Simulation summary

PBE0-D3(BJ)/SMD//B3LYP-D4 gives Si-C scission of SiF3-CH2NH2 by HF2⁻ in water, modelling a low-k film before or after plasma exposure (3 further explicit waters, etchant at 1 mol/L, associative path) (remark: this method missed its lab check) a free energy of intermediate 1 (adduct) at 25 °C with respect to the separated reactants of -61.1 kJ mol⁻¹, a ΔG(separated reactants → transition state 2) for forming the Si–F bond at 25 °C of -30.6 kJ mol⁻¹, a relative Gibbs energy of the adduct INT2 (25 °C, separated reactants as zero) of -65.4 kJ mol⁻¹, a Gibbs energy of the third transition state relative to the separated reactants (Si-C breaks and 3 H transfers, 25 °C) of 51.7 kJ/mol and a ΔG of the product complex vs. separated reactants (25 °C) of -161.8 kJ mol⁻¹.

LC-ωPBE-D3(BJ)/SMD//B3LYP-D4 predicts that H3PO4-induced cleavage of the Sn-O bond in the Sn(OH)3-OZn(OH)(H2O)2 cluster model of an In, Ga, Zn or Sn oxide (e.g. IGZO or ITO), in aqueous solution (3 further explicit waters, etchant at 1 mol/L, a path on which the metal first binds the new group) (remark: this method missed its lab check; includes the metal's uptake of water; the metal may hold too few waters; forms with a further bridge, which can be much lower, were left out) has a ΔG(INT1) at 25 °C relative to separated reactants (scissile bond intact, incoming non-water ligand coordinated to the metal) of -160.7 kJ mol⁻¹, a ΔG(separated reactants → Int2) at 25 °C, with the bond still intact and a new ligand other than water on the metal of -126.8 kJ mol⁻¹, a free energy of the third transition state (Sn-O bond breaking) with respect to the isolated reactants at 25 °C of -113.6 kJ mol⁻¹ and a ΔG of the product complex vs. separated reactants (25 °C) of -136.9 kJ mol⁻¹.

LC-ωPBE-D3(BJ)/SMD//B3LYP-D4 predicts that the breaking of the Ge-O bond in a cluster model of GeO, Ge(OH)-OGeOH, on reaction with HCl in the aqueous phase (3 further explicit waters, etchant at 1 mol/L, its parts already together, associative path) (remark: this method missed its lab check) has a free energy of intermediate 1 (adduct) at 25 °C with respect to the separated reactants of -27.9 kJ mol⁻¹, a free energy of the hydrogen-transfer transition state TS2 with respect to the isolated reactants at 25 °C of -10.6 kJ mol⁻¹, a relative Gibbs energy of the adduct INT2 (25 °C, separated reactants as zero) of -16.9 kJ mol⁻¹, a Gibbs free energy of TS3 (H transfer) relative to the separated reactants at 25 °C of -10.7 kJ mol⁻¹, a Gibbs free energy of the third intermediate (adduct) relative to the separated reactants at 25 °C of -23.4 kJ mol⁻¹ and a Gibbs energy of the fourth transition state relative to the separated reactants (Ge-Cl forms and Ge-O breaks, 25 °C) of -2.3 kJ/mol.

PBE0-D3(BJ)/SMD//B3LYP-D4 predicts that the Si–Si bond-breaking reaction between NH3 and the silicon model molecule SiH3-SiH3 in H2O solution (3 further explicit waters, etchant at 1 mol/L, direct path with no adduct) (remark: this method missed its lab check) has a Gibbs energy of the first intermediate relative to the separated reactants, with the bond broken and a new group on the center, 25 °C of 130.7 kJ mol⁻¹, a Gibbs free energy of the second intermediate (bond cleaved, new group on the central atom) relative to the separated reactants at 25 °C of 112.6 kJ mol⁻¹ and a ΔG(TS3, 2 H transfers) vs. separated reactants at 25 °C of 108.2 kJ mol⁻¹.

DLPNO-CCSD(T)/CBS//B3LYP-D4 plus ωB97M-V/SMD solvation predicts that the aqueous cleavage of the Si-O bond of Si(OH)F2-OSiH3 (a cluster model of SiO2) by H3PO4 (3 further explicit waters, etchant at 1 mol/L, associative path) (remark: this method missed its lab check) has a free energy of intermediate 1 (adduct) at 25 °C with respect to the separated reactants of 31.4 kJ mol⁻¹ and a ΔG of the product complex vs. separated reactants (25 °C) of 34.7 kJ mol⁻¹.

r2SCAN-D4/SMD//B3LYP-D4 predicts that the aqueous cleavage of the Si-As bond of SiF3-AsH2 (a cluster model of arsenic-doped silicon) by F⁻ (3 further explicit waters, etchant at 1 mol/L, associative path) (remark: this method missed its lab check) has a free energy of intermediate 1 (adduct) at 25 °C with respect to the separated reactants of -20.5 kJ mol⁻¹, a ΔG(separated reactants → transition state 2) for forming the Si–O bond at 25 °C of 0.4 kJ mol⁻¹, a relative Gibbs energy of the adduct INT2 (25 °C, separated reactants as zero) of -11.1 kJ mol⁻¹, a G_rel of TS3 (breaking Si···As bond, 2 H transfers, zero at separated reactants, 25 °C) of 20.6 kJ mol⁻¹ and a ΔG of the product complex vs. separated reactants (25 °C) of -101.6 kJ mol⁻¹.

ωB97M-V/C-PCM//B3LYP-D4 gives the H3PO4-induced splitting of the Si–N bond in a water-solvated silicon nitride cluster (SiF3-NHSiH3) (3 further explicit waters, etchant at 1 mol/L, associative path) (remark: this method missed its lab check) a free energy of intermediate 1 (adduct) at 25 °C with respect to the separated reactants of 14.7 kJ mol⁻¹.

ωB97M-V/C-PCM//B3LYP-D4 predicts that the scission of the germanium–oxygen bond in Ge(OH)3-OSiH3 (a molecular model for the oxide of SiGe) by HF in water (1 further explicit water, etchant at 1 mol/L, associative path) (remark: this method missed its lab check; a structure keeps a stray imaginary mode) has a free energy of intermediate 1 (adduct) at 25 °C with respect to the separated reactants of 4.6 kJ mol⁻¹.

PBE0-D3(BJ)/SMD//B3LYP-D4 predicts that the rupture of the Si–N bond of Si(NH2)3-N(SiH3)2 (a molecular model of silicon nitride) by the HF2⁻ anion together with the NH4⁺ cation in water (3 further explicit waters, etchant at 1 mol/L, its parts already together, associative path) (remark: this method missed its lab check) has a free energy of intermediate 1 (adduct) at 25 °C with respect to the separated reactants of -29.6 kJ mol⁻¹, a free energy of the hydrogen-transfer transition state TS2 with respect to the isolated reactants at 25 °C of -19.0 kJ mol⁻¹ and a relative Gibbs energy of the third transition state (Si-F bond formation, 25 °C, separated reactants = 0) of -2.3 kJ mol⁻¹.

ωB97M-V/SMD//B3LYP-D4 predicts that Hf-N cleavage by aqueous HF2⁻ etchant on surface-oxidized Hf nitride (surface cluster model Hf(OH)3-NHHf(OH)3) (3 further explicit waters, etchant at 1 mol/L, a path on which the metal first binds the new group) (remark: this method missed its lab check; includes the metal's uptake of water; the metal may hold too few waters; forms with a further bridge, which can be much lower, were left out) has a ΔG(INT1) at 25 °C relative to separated reactants (scissile bond intact, incoming non-water ligand coordinated to the metal) of -206.0 kJ mol⁻¹, a ΔG(separated reactants → transition state 2) for forming the Hf–F bond at 25 °C of -178.2 kJ mol⁻¹, a ΔG(separated reactants → Int2) at 25 °C, with the bond still intact and a new ligand other than water on the metal of -248.2 kJ mol⁻¹ and a ΔG of the product complex vs. separated reactants (25 °C) of -302.0 kJ mol⁻¹.